PBEsol predicts that a two-dimensional crystal of CrAsSe4 (biaxial in-plane strain ε = -3%) has an average nearest-neighbor distance ⟨d_NN⟩ of 2.446 angstrom, a separation of the outermost nuclei along the surface normal of 3.042 angstrom, a d_min(Cr–first shell) of 2.424 angstrom and a longest Cr bond length in the first coordination shell of 2.440 angstrom.
WC gives trigonal Ga3PAs2 (P3m1, #156) a calculated E_g^dir of 0.704 eV.